First-principles data

m-ZrO2, defect pair of Ga on the Zr site and N on the O site (Ga_Zr–N_O), charge +1, spin 1/2, on the O site with 3 Zr at a mean 2.09 Å, about C1 symmetry, nucleus: Zr with 7 O at 2.01 to 2.38 Å and 1 N at 2.95 Å, 2.95 Å from the atom with the most spin by PBEsol on HSE06 geometries (remark: this charge is never the stable one; the isotropic part is numerically unsure by about 3 MHz; the isotropic part lacks core polarization) → isotropic ⁹¹Zr HFCC -6.52 MHz
HfZrO4 (Pc), La on Hf's site next to interstitial H, polar orthorhombic phase, Hf and Zr in alternate (001) planes, charge +1, spin 1/2, about C1 symmetry, nucleus: Zr with 7 O at 2.02 to 2.30 Å, 4.01 Å from the atom with the most spin by hybrid DFT (HSE06) (remark: a lower, rearranged state exists; the isotropic part is numerically unsure by about 3 MHz; the isotropic part lacks core polarization) → isotropic ⁹¹Zr HFCC -14.7 MHz